Calculated properties

r2SCAN+rVV10 predicts that W2TeSe3 in Pm has a position of the reflectivity dip of 570 nm and a reflectance R(λ_dip) of 32 %. r2SCAN predicts that MgNi2Zn in I4/mmm has a position of the reflectivity dip of 420 nm and a reflectance R(λ_dip) of 35 %. r2SCAN predicts that Y3Pd8Au in R3m has a position of the reflectivity dip of 650 nm and a reflectance R(λ_dip) of 52 %. r2SCAN gives Sc3Pd4Zn in R-3m a position of the reflectivity dip of 440 nm and a reflectance R(λ_dip) of 26 %. r2SCAN gives BaLa3Ru in Pmmm a position of the reflectivity dip of 480 nm and a reflectance R(λ_dip) of 49 %. r2SCAN predicts that La3Ga2Al4 in C2/m has a position of the reflectivity dip of 530 nm and a reflectance R(λ_dip) of 46 %. r2SCAN gives MgZnAl in Imma a position of the reflectivity dip of 570 nm and a reflectance R(λ_dip) of 79 %. r2SCAN predicts that La2CoCu in P4/mmm has a position of the reflectivity dip of 630 nm and a reflectance R(λ_dip) of 45 %. r2SCAN predicts that ScTi2ZnN in P4/mmm has a position of the reflectivity dip of 630 nm and a reflectance R(λ_dip) of 48 %. r2SCAN gives Mg2IrAg in P4/mmm a position of the reflectivity dip of 430 nm and a reflectance R(λ_dip) of 49 %. r2SCAN+rVV10 gives CuTe (cupric telluride) in P-3m1 a position of the reflectivity dip of 420 nm and a reflectance R(λ_dip) of 15 %. r2SCAN predicts that ScNbNi4Al2 in P4/mmm has a position of the reflectivity dip of 670 nm and a reflectance R(λ_dip) of 42 %. r2SCAN+rVV10 gives Y4AsTe2S in P2/m a position of the reflectivity dip of 410 nm and a reflectance R(λ_dip) of 23 %. r2SCAN+rVV10 predicts that TeSeF in P-1 has a position of the reflectivity dip of 460 nm and a reflectance R(λ_dip) of 39 %. r2SCAN gives Sr4InO5 in I4 a position of the reflectivity dip of 730 nm and a reflectance R(λ_dip) of 9 %. r2SCAN predicts that CaLaAl2 in Amm2 has a position of the reflectivity dip of 610 nm and a reflectance R(λ_dip) of 49 %.